Calculated properties

An O atom (bonded to 1 In, 1 Ga and 1 Zn at 1.87 to 2.12 Å) in amorphous InGaZnO4 (cooled at 3 K/ps) (defect-free, quenched sample 5) was studied in LAK on r²SCAN geometries (remark: such values missed their lab check; a learned potential made the glass), where its quadrupole coupling C_Q of ¹⁷O equals 4.02 MHz.